Calculated properties

freestanding HfO2 membrane with (111) faces and 5 cation layers, derived from the cubic Fm-3m polymorph, O → 2 F substitution, 2 per 44 Å² on each side; one-shot HSE06 on r2SCAN+rVV10 orbitals and geometries (remark: not checked against measurements; the film left that phase as it relaxed, and what it became depends on the search); surface excess energy per unit area, averaged over the top and bottom surfaces and referenced to the crystal and free HF and H2O at 0 K: -0.775 J m-2; relative energy ΔE with the bulk m-phase (P21/c) and isolated HF and H2O at 0 K as reference states: 25.4 meV per cation
uncoated wurtzite-phase ZnO (10-10), ordered monolayer of the alcohol C12H26O (R-OH → RO* + H*, R = dodecyl, H* on a surface anion), areal density 4.47 nm⁻², 3-molecule supercell; optB88-vdW on rev-vdW-DF2 geometries (remark: not checked against measurements; protons moved, so the layer isn't quite the equation's product); grafting energy per molecule from the vapour onto the ungrafted surface (favourable when negative): -2.75 eV
silicon oxycarbide (amorphous, 9 at% C, 0 at% H, model formula Si42C10O64), reaction Si-O + HBr → Si-Br + H-O of one molecule with one Si-O bond, attack on Si bonded to 3 O and 1 C, cleaving one 1.68 Å bond to O that bridges 2 Si at 125°, site chosen for low TS energy; r2SCAN on r2SCAN+rVV10 geometries (remark: not checked against measurements; the glass is a bond-switching model); reactant complex energy with respect to the isolated molecule and the empty glass: -0.20 eV
In2O3 (Ia-3) with Nb on 1.56% of the In sites (4.8×10²⁰ cm⁻³), periodic array of neutral dopants, site beside 6 O, at the undoped r2SCAN lattice, site symmetry 2; r2SCAN (remark: not checked against measurements); dopant lattice expansion coefficient β = (Δa/a)/N: 2.52 Å³; theoretical strain-induced band-gap shift (dopant lattice strain only): -0.020 eV
corundum (Al2O3), substitutional iridium on the aluminum site, charge +2, spin 1, about C1 symmetry, nucleus: O with 3 Al at 1.93 to 2.11 Å and 1 Ir at 1.94 Å, 1.94 Å from the atom with the most spin; HSE06; oxygen-17 hyperfine interaction tensor eigenvalue closest to zero: -3.90 MHz; oxygen-17 hyperfine interaction tensor eigenvalue with the middle absolute value: 6.45 MHz; principal component of A(¹⁷O) with the largest absolute value: -13.2 MHz; core contribution to the ¹⁷O Fermi contact term: 6.30 MHz
(101) surface of α-cristobalite SiO2 with 4.9 Q³ silanols/nm², band of the skeletal bend at Mo bonded to three N and O (mixed with the Mo-N stretch of N bonded to C and Mo; skeletal bend at C bonded to three C and N; the higher in wavenumber of 2 such; one mode per cell) at the reacting site after the step O-H* + Mo(NtBu)2(NMe2)2 → O-Mo(NtBu)2(NMe2)* + HNMe2, cell area 1.6 nm²; PBEsol (remark: such values missed their lab check in r2SCAN+rVV10; the product may have lower forms); ω_harm: 624 1/cm
SiH3CH3 adsorbed on (100)-oriented, Co/Si-terminated CoSi after prior adsorption of 6.8 CH3 per nm², surface cell area 1.17 nm²; r2SCAN+rVV10//rev-vdW-DF2 (remark: the same calculation in rev-vdW-DF2 missed its lab check on clean surfaces; the slab's lower magnetic state isn't used); binding energy to the surface (negative if bound): -0.58 eV
a single Zn adatom on Ru(0001), with a quarter layer of O in hcp hollows (2×2), unreacted with the surface; RPBE (remark: the same calculation in r2SCAN+rVV10 missed its lab check); E_bind vs. free atom (> 0 if bound): 0.66 eV
ordered Hf0.5Zr0.5O2 in Pc, carbon-lanthanum pair (C_O–La_Zr), ordered alloy, lowest-energy configuration for each charge state; DD-r2SCAN (remark: not checked against measurements); lowest principal elastic dipole moment at charge -1 and E_F = E_v (positive sign: defect expands the lattice): 14.7 eV; middle eigenvalue of the elastic dipole tensor, charge state -1, E_F at the valence band maximum (positive for lattice expansion): 20.5 eV; largest principal value of the elastic dipole tensor in charge state -1 with the Fermi level at the VBM (positive for lattice expansion): 33.5 eV
gaseous SnMe2(CF3), name: dimethyl(trifluoromethyl)tin; G0W0@ωB97X-D3(BJ)//ωB97X-D3(BJ) (remark: not checked against measurements); electron binding energy of occupied level 7, numbered downward from the highest with degenerate levels taken together: 14.5 eV; electron binding energy of occupied level 8, numbered downward from the highest with degenerate levels taken together: 14.6 eV; electron binding energy of occupied level 9, numbered downward from the highest with degenerate levels taken together: 14.6 eV; electron binding energy of occupied level 10, numbered downward from the highest with degenerate levels taken together: 14.7 eV; electron binding energy of occupied level 11, numbered downward from the highest with degenerate levels taken together: 15.1 eV; electron binding energy of occupied level 12, numbered downward from the highest with degenerate levels taken together: 15.2 eV
monoclinic (P21/c) HfO2 with Sc on 3.12% of the cation sites and V on 3.12% of the cation sites, stress-free, one quasi-random Hf30ScVO64 cell; HSE06 (remark: not checked against measurements); smallest of the three pseudocubic lattice parameters: 5.119 Å; median of the three pseudocubic lattice parameters: 5.151 Å; max(a_pc, b_pc, c_pc): 5.317 Å
amorphous phase of In-Ga-Zn-O with 2:1:3 cation stoichiometry, O atom (bonded to 2 In and 2 Zn; 2.52 Å from the defect) at an O vacancy holding two H (charge 0; as two H on metals; the missing O was bonded to 3 In and 1 Zn; nearest metals In at 2.0 Å, Zn at 2.3 Å, In at 2.5 Å, In at 2.5 Å and Zn at 2.6 Å); r2SCAN (remark: not checked against measurements; a learned potential made the glass; with the core hole its sign may differ); initial-state contribution to the O 1s binding energy shift from the average over O atoms in the defect-free film: 0.32 eV; ΔE_B(O 1s, initial state) with respect to the same site in the defect-free cell: 0.03 eV
O vacancy in the interfacial region of orthorhombic HfO2(100) on amorphous SiO2, o-HfO2, d = 4.5 Å from interface 2, 3 Hf neighbours; HSE06 (remark: one site in one model; a metastable level; this method missed its lab check); CTL (0/-1) relative to the o-HfO2 VBM: 5.34 eV; (0/-1) defect level below E_C of o-HfO2: 0.69 eV; trap energy E_T − E_V for the 0/-1 transition, with respect to the a-SiO2 valence band: 5.74 eV; trap level (0/-1) below E_C of a-SiO2: 1.73 eV; CTL (-1/-2) relative to the o-HfO2 VBM: 5.33 eV; (-1/-2) defect level below E_C of o-HfO2: 0.70 eV
electron-impact dissociative attachment of PCl2(NiPr2) gas forming PCl(NiPr2) and Cl⁻; PBE0-D3(BJ)//ωB97X-D3(BJ) (remark: not checked against measurements); thermodynamic threshold energy at 0 K: -0.03 eV
Co3 supported on Si(100)-2×1 saturated with OH and H (one of each per dimer, all OH on the same side of the row), lowest-energy motif found, surface reactions not excluded; PBEsol (remark: the same calculation in r2SCAN+rVV10 missed its lab check; may include a change of the surface itself; an atom lies within the surface; the lowest form lies wholly beneath the top layer; it reacts with the surface, and a lower structure may well be missing); formation energy per atom relative to the bulk metal: 0.78 eV; cohesive energy per atom of the adsorbed cluster, including its bonding to the surface, vs. free atoms (positive = bound): 5.04 eV
amorphous In-Zn oxide (In:Zn = 2:1), In atom (neighbours O at 2.02, 2.08, 2.16 and 2.18 Å; H at 1.85 Å; nearest metal In at 3.17 Å; 1.85 Å from the defect) at an O vacancy with one H 3.1 Å away (charge -1; as H on metal; the missing O was bonded to 3 In; the metals nearest to the vacant site are In at 1.5 Å, In at 2.1 Å, In at 2.4 Å, Zn at 2.4 Å and In at 3.6 Å); r2SCAN ΔSCF (remark: not checked against measurements; a learned potential made the glass; it may ionize in a larger cell; metals trap two of the electrons, and in HSE06 such forms are almost never as stable as charge +1; includes a lasting rearrangement of the glass; without the cell's charged background, about 0.2 eV higher per unit of positive charge); In 3d chemical shift in binding energy, referenced to the average of all In sites in the defect-free film: -0.16 eV
amorphous phase of In-Ga-Zn-O with 5:1:6 cation stoichiometry, O atom (neighbours Zn at 1.93 Å (which has 4 O), Zn at 1.94 Å (4 O), Ga at 2.02 Å (5 O), In at 2.25 Å (6 O)), quenched, defect-free, sample ID 6, 1 eV broadening applied, energy calibrant: measured ZnO peak; r2SCAN with half a core hole (remark: such values missed their lab check; a learned potential made the glass); X-ray absorption onset E_onset at the O K edge (0.25 Mb criterion): 532.13 eV; center of gravity of the O K-edge absorption from 528 to 548 eV: 538.92 eV; energy of the 1st of 2 peaks in the oxygen K-edge X-ray absorption spectrum: 537.3 eV; hν at the 2nd of 2 O K-edge absorption maxima: 539.5 eV
4H-SiC, substitutional sulfur on the carbon site, 4H polytype, charge +1, spin 1/2, on the hexagonal site of C, about Cs symmetry, nucleus: Si with 4 C at 1.87 to 1.89 Å, 3.12 Å from the atom with the most spin, mean of 2 alike; PBEsol on HSE06 geometries; integrated spin magnetization in the atom's Voronoi volume: 0.016 electrons
amorphous phase of In-Ga-Zn-O with 1:3:2 cation stoichiometry, O atom (neighbours Ga at 1.78 Å (which has 4 O), Ga at 1.83 Å (4 O), Zn at 2.05 Å (4 O); 2.4 Å from the defect) at interstitial H (charge -1; as H on metal; nearest metals Zn at 1.7 Å, Zn at 1.7 Å, Ga at 2.6 Å, Ga at 3.0 Å and Zn at 3.6 Å); r2SCAN (remark: such values missed their lab check; a learned potential made the glass; usually not the lowest form at this charge); nuclear quadrupole coupling constant C_Q of ¹⁷O: 4.76 MHz; quadrupolar asymmetry: 0.82
CH2OH(ads) → CH2(ads) + OH(ads) on HfSi(210) (Si termination, cell axes b < c < a); harmonic transition-state theory on optB88-vdW//rev-vdW-DF2 (remark: the same calculation in rev-vdW-DF2 missed its lab check on barriers); log10 of the forward rate constant in s⁻¹ at 200 °C: 10.7; log10 of the forward rate constant in s⁻¹ at 300 °C: 11.2; log10 of the forward rate constant in s⁻¹ at 400 °C: 11.5; log10 of the reverse rate coefficient in s⁻¹ per surface site at 300 °C, for unit coverages of the reacting species: -5.9
(111) face of bare aluminum, ordered monolayer of the thiol C11H24OS (R-SH → RS* + ½ H2, R = 11-hydroxyundecyl), areal density 3.63 nm⁻², 1-molecule supercell; rev-vdW-DF2 (remark: this kind of calculation missed its lab check); z_max(molecules) − z_max(uncoated surface), excluding H atoms: 12.0 Å
thermal ALD of Mo on Mo(110) from MoCp2Cl2, then O2, then CH3OH, doses: 10 Pa for 2 s then 100 Pa for 10 s then 100 Pa for 10 s, with 5 s purges; a mean-field microkinetic model on r2SCAN+rVV10//rev-vdW-DF2 (worse than guessing on published processes) (remark: this model missed its lab check; the precursor already loosens a ligand as it lands; the model has no sink for the precursor's carbon, so any that stays limits growth; saturation is unsure, as dense layers rebuild the surface; no growth of Mo, with solid MoO2 favoured; that may be false, as this functional puts deposition too far uphill); net growth per cycle (GPC) of Mo at 400 °C: 0.00 atoms/nm²
thermal ALD of RhSi on Si-terminated MnP-type RhSi(011) (axes b < a < c) from [RhCl(CO)2]2, then SiH4, then H2, doses: 10 Pa for 2 s then 100 Pa for 10 s then 100 Pa for 10 s, with 5 s purges; a mean-field microkinetic model on rev-vdW-DF2 (worse than guessing on published processes) (remark: this model missed its lab check; growth from the precursor alone may be false; the model has no sink for the precursor's carbon, so any that stays limits growth; some by-products' volatility is assumed; saturation is unsure, as dense layers rebuild the surface; the window has gaps; a dose's limit may be the assumed depth at some temperatures; near this end, the deposit may be partly another silicide or the metal); low-temperature edge of the ALD window for temperatures scanned from 50 to 400 °C: 125 °C
AlTa2C in P63/mmc, nitrogen trapped by the aluminum vacancy, 3 Al and 2 Ta around the nitrogen atom; r2SCAN; QTAIM atomic charge q(N): -2.27 e; volume of the N atom's Bader basin: 13.4 Å³